{"compound": "TlSrLaBr6", "space_group": "P-31c", "method": "r2SCAN shifted to the HSE06 gap + spin-orbit coupling", "refractive index at long wavelengths": 1.81, "electronic permittivity": 3.26, "refractive index at 589 nm": 1.85, "birefringence at long wavelengths": 0.029, "birefringence at 589 nm": 0.031, "Abbe number": 27}